Calculated properties

## low-density a-InGaZnO4 model with ρ = 5.53 g·cm⁻³, O atom (bonded to 2 In and 1 Ga; 3.48 Å from the defect) at interstitial H (charge -1; as H on metal; nearest metals In at 1.8 Å, In at 2.0 Å, In at 3.3 Å, Zn at 3.4 Å and Ga at 3.4 Å)
DFT-r2SCAN results
remark: such values missed their lab check; a learned potential made the glass; usually not the lowest form at this charge
NQCC C_Q for ¹⁷O: 4.95 MHz
EFG tensor asymmetry: 0.36